Simulation summary

Crystal; Space group; Case; Method; Result
Li2CaPbCl6; R3; -1.5% uniaxial strain along [0001]; hybrid DFT (HSE06); mean transverse strain 0.285 %
yttrium iron cobalt germanide Y2FeCoGe4; C2, #5; +0.75% biaxial strain in the (001) plane; hybrid DFT (HSE06); calculated band gap 0.0 eV